## Th6C3N2H in C2/m
r²SCAN results
ε′(633 nm): 1.7
optical dielectric constant (imaginary part, 633 nm): 7.3

## MgHfCu2 in P4/mmm
r²SCAN results
ε′(633 nm): -8.1
optical dielectric constant (imaginary part, 633 nm): 13

## Mg3RhAl3Ge2 in P-62m
r²SCAN results
ε′(633 nm): 6.6
optical dielectric constant (imaginary part, 633 nm): 23

## ScMg2Ni in Cmcm
r²SCAN results
ε′(633 nm): -4.9
optical dielectric constant (imaginary part, 633 nm): 18

## intermetallic Pd<sub>3</sub>Bi<sub>4</sub> in C2/m
r²SCAN results
ε′(633 nm): -13
optical dielectric constant (imaginary part, 633 nm): 24

## intermetallic SrIr<sub>2</sub>Al<sub>3</sub> in Cmcm
r²SCAN results
ε′(633 nm): -6.9
optical dielectric constant (imaginary part, 633 nm): 10

## ScZn11Si in C2/m
r²SCAN results
ε′(633 nm): -7.8
optical dielectric constant (imaginary part, 633 nm): 43

## holmium ruthenium silicide HoRuSi in Pnma
r²SCAN results
ε′(633 nm): 4.3
optical dielectric constant (imaginary part, 633 nm): 19

## intermetallic IrPdPt in P3m1
r²SCAN results
ε′(633 nm): -26
optical dielectric constant (imaginary part, 633 nm): 22

## cesium rubidium calcium bromide Cs<sub>4</sub>RbCa<sub>3</sub>Br<sub>12</sub> in Im-3m
r2SCAN+rVV10 results
ε′(633 nm): 2.7
optical dielectric constant (imaginary part, 633 nm): 0.01

## strontium scandium zirconium arsenide Sr<sub>3</sub>ScZr<sub>2</sub>As<sub>6</sub> in C2/m
r2SCAN+rVV10 results
ε′(633 nm): 4.2
optical dielectric constant (imaginary part, 633 nm): 12

## Sc8CS4 in R-3m
r²SCAN results
ε′(633 nm): -1.2
optical dielectric constant (imaginary part, 633 nm): 13

## intermetallic YRhSn<sub>2</sub> in Cmcm
r²SCAN results
ε′(633 nm): 1.7
optical dielectric constant (imaginary part, 633 nm): 19

## intermetallic Mg<sub>3</sub>RuAg<sub>2</sub>In<sub>3</sub> in P-62m
r²SCAN results
ε′(633 nm): -2.4
optical dielectric constant (imaginary part, 633 nm): 20

## intermetallic SrMg<sub>3</sub>Ni in Pm-3m
r²SCAN results
ε′(633 nm): 3.4
optical dielectric constant (imaginary part, 633 nm): 25

## Ti7As2S2 in Imm2
r²SCAN results
ε′(633 nm): 0.70
optical dielectric constant (imaginary part, 633 nm): 22